First-principles data

compound; space group; case; method; CBM depth below vacuum [eV]
(130) barium gallate surface; Cmc21; terminated by O (out of GaO), with Ga (out of GaO) and Ba beneath, from the bulk band edges; r2SCAN meta-GGA; 2.45
In8As7P; F-43m; (110) surface, ending in In4As4 over In4As3P, from the bulk band edges; HSE06 hybrid DFT; 4.72
(001) GdY15O24 surface; C2; YO3-terminated, with 2 Y beneath, from the bulk band edges; r2SCAN meta-GGA; 0.53
Sr2CrNbO6; Fm-3m; (100) surface, ending in Sr2O2 over CrNbO4, from the bulk band edges; HSE06 hybrid DFT; 0.95